Crystal  Symmetry  Case  measured  Functional  Remark  Result
Be2K2AsSb  P-6m2  -  -  PBEsol  doubtful  static dielectric constant 10.6
AuAg3In2  P-6m2  at 8 GPa  -  PBEsol  -  change in volume -6.308 %
indium oxide In2O3  P-3m1  -  In2O3 (phase not stated): Young's modulus = 160.03 GPa (film, 298 K, crystallised by plasma bombardment at -800 V bias, on glass, 30 nm indentation depth, nanoindentation)  PBEsol  -  shear modulus (Hill average) 28.27 GPa; Young's modulus (Hill average) 79.59 GPa; elastic constant C11 262.4 GPa; elastic constant C12 165.5 GPa; elastic constant C13 116.3 GPa
CrVO3  R3c  +4.5% shear strain between [1-100] and [11-20]  -  PBEsol  -  magnetic moment 0.20 μB/atom